Calculated properties

Cu(100) (Fm3̄m)/Sr₂TiO₄(001) (I4/mmm) by r2SCAN+rVV10 (remark: this method failed a lab check: work of separation) => work of separation W_sep 0.935 J/m^2
Li(100) (Im3̄m)/SrPd₂(100) (Fd3̄m) by r2SCAN+rVV10 => work of separation W_sep 1.94 J/m^2, minimum distance across the interface d_min 2.37 angstrom, contact potential difference V_CPD -0.840 eV
TiAlN₂(001) (P4/mmm) [rock salt (100)] on InSe(0001) (P6̄m2) by r2SCAN+rVV10 with HSE06 band edges (remark: this method failed a lab check: a barrier's change between two metals on one substrate) => n-type Schottky barrier 0.161 eV, p-type Schottky barrier 0.940 eV
monolayer ZrS₃ on a VSe₂ electrode by r2SCAN+rVV10 => energy per unit area to separate the interface into unrelaxed slabs 0.285 J/m^2, sheet-to-surface distance 3.38 angstrom, contact work function 5.21 eV, shift of the vacuum level caused by the 2D overlayer -0.0900 eV
R-3m NaInSe2(10-14) on I-42d CuInSe2(110) by r2SCAN+rVV10 with HSE06 band edges => valence band step from CuInSe₂ to NaInSe₂ -1.03 eV, conduction band step from CuInSe₂ to NaInSe₂ 0.0112 eV
P-43n Ag3PO4(100) on P63/mmc SrCuAs(10-10) by r2SCAN+rVV10 with HSE06 band edges => valence band step from SrCuAs to Ag₃PO₄ -1.12 eV, conduction band step from SrCuAs to Ag₃PO₄ 0.127 eV
BaTiO₃(112̄0) (R3m) with a Na₂HgO₂(001) (I4/mmm) overlayer by r2SCAN+rVV10 with HSE06 band edges => valence band step from BaTiO₃ to Na₂HgO₂ 1.21 eV, conduction band step from BaTiO₃ to Na₂HgO₂ 0.338 eV
WC-type zirconium monotelluride by r2SCAN+rVV10 => work of adhesion to a (0001) sapphire substrate from r2SCAN with rVV10 dispersion 2.13 J/m^2, wetting ratio on sapphire(0001) (r2SCAN+rVV10) 0.71
Cr2Mn3Ga [P4/mmm] by r²SCAN => volume 14.4 Å3/atom
Pmn21 Ag3PS4(100) on P42/nmc ZrO2(101), fit 2 by r2SCAN+rVV10 => work of separation W_sep 0.600 J/m^2, minimum distance across the interface d_min 2.15 angstrom, interface dipole potential step ΔV -0.140 eV
Si₀.₃₇₅Ge₀.₅₆₂₅Sn₀.₀₆₂₅/Si₀.₀₆₂₅Ge₀.₉₀₆₂₅Sn₀.₀₃₁₂₅ heterojunction (substrate: Ge(110)) by HSE06 + spin-orbit coupling => conduction band step from Si₀.₃₇₅Ge₀.₅₆₂₅Sn₀.₀₆₂₅ to Si₀.₀₆₂₅Ge₀.₉₀₆₂₅Sn₀.₀₃₁₂₅ -0.00126 eV, valence band step from Si₀.₀₆₂₅Ge₀.₉₀₆₂₅Sn₀.₀₃₁₂₅ to Si₀.₃₇₅Ge₀.₅₆₂₅Sn₀.₀₆₂₅ -0.186 eV, calculated band gap E_g of Si₀.₃₇₅Ge₀.₅₆₂₅Sn₀.₀₆₂₅ 0.859 eV, calculated band gap E_g of Si₀.₀₆₂₅Ge₀.₉₀₆₂₅Sn₀.₀₃₁₂₅ 0.672 eV
BiOCl(001) (P4/nmm)/GaAs(100) (F4̄3m), fit 2 by r2SCAN+rVV10 => work of separation W_sep 0.507 J/m^2, minimum distance across the interface d_min 2.77 angstrom, interface dipole potential step ΔV -0.0202 eV
amorphous SiO₂/HfO₂ stack with a layer of molybdenum oxide by r²SCAN (remark: a learned potential made the glass) => formation energy E_f per cation (crystalline oxide reference) -0.066 eV
Y₂Si₂O₇(010) (C2/m) with a Na₂S(110) (Fm3̄m) overlayer by r2SCAN+rVV10 with HSE06 band edges => valence band step from Y₂Si₂O₇ to Na₂S 1.15 eV, conduction band step from Y₂Si₂O₇ to Na₂S -1.88 eV
orthorhombic aluminium oxyfluoride [Pmmn] by r²SCAN => magnetic moment 0.00 μ_B/atom
La₂Zr₂O₇(110) (Fd3̄m) with a KMgH₃(110) (Pm3̄m) overlayer by r2SCAN+rVV10 with HSE06 band edges => valence band step from La₂Zr₂O₇ to KMgH₃ 1.52 eV, conduction band step from La₂Zr₂O₇ to KMgH₃ -0.409 eV
Immm Nb3B4(001) on I4/mcm Mo5Si3(110), fit 4 by r2SCAN+rVV10 => work of separation W_sep 4.38 J/m^2, minimum distance across the interface d_min 2.41 angstrom, contact potential difference V_CPD -0.323 eV
tetragonal Au₄Cr [I4/m] by r²SCAN => calculated band gap 0.00 eV
SnO₂(101) (P4₂/mnm) with a CaPtF₆(112̄0) (R3̄) overlayer by r2SCAN+rVV10 with HSE06 band edges => valence band step from SnO₂ to CaPtF₆ -0.787 eV, conduction band step from SnO₂ to CaPtF₆ 1.01 eV
NbN(100) (Fm3̄m)/SrO(100) (Fm3̄m) by r2SCAN+rVV10 (remark: this method failed a lab check: work of separation) => work of separation W_sep 1.29 J/m^2
Ag(111) (Fm3̄m) on RbSmO₂(101̄4) (R3̄m), fit 2 by r2SCAN+rVV10 with HSE06 band edges (remark: this method failed a lab check: a barrier's change between two metals on one substrate; 4f levels left out) => n-type Schottky barrier 2.38 eV, p-type Schottky barrier 2.51 eV
P63/mmc SrAgP(10-12) on R-3m NaN3(01-12) by r2SCAN+rVV10 with HSE06 band edges => valence band step from NaN₃ to SrAgP 3.37 eV, conduction band step from NaN₃ to SrAgP -0.920 eV
P2/c Lu2WO6(001) on C2/m SrBi2O4(100) by r2SCAN+rVV10 with HSE06 band edges => valence band step from SrBi₂O₄ to Lu₂WO₆ -1.40 eV, conduction band step from SrBi₂O₄ to Lu₂WO₆ -0.189 eV
AlInP₂(001) (P4̄m2) [zincblende (100)] with a ZnIn₂Te₄(001) (I4̄) overlayer, fit 2 by r2SCAN+rVV10 with HSE06 band edges => valence band step from AlInP₂ to ZnIn₂Te₄ -0.0309 eV, conduction band step from AlInP₂ to ZnIn₂Te₄ -0.772 eV